Simulation summary

| Crystal | Space group | System | Method | Remark | Result | experiment |
|---|---|---|---|---|---|---|
| BaBrI | - | 2D form | HSEsol | doubtful | electron affinity χ 2.41 eV | - |
| TiNbCN | R3m | neutral N vacancy, 28-atom cell, from the pure elements | GGA-PBE | doubtful: it includes the strain energy of another functional's geometry | energy of formation 1.88 eV | - |
| PbSnO3 | Cmcm | neutral Pb-on-Sn antisite, 30-atom cell, from the pure elements | MACE-MPA-0+D3(BJ) (machine-learned potential) | - | energy of formation 2.40 eV | - |
| CdTe | R3m | Cl substituting for Te, under +1% of biaxial strain in the (111) plane, 6.25% Cl | GGA-PBEsol | - | calculated largest spacing between adjacent energy levels near the Fermi level 0.502 eV; calculated HOMO-LUMO energy gap ΔEHL 0.000 eV | undoped CdTe (phase not stated): band gap = 1.55 eV (77 K, direct) |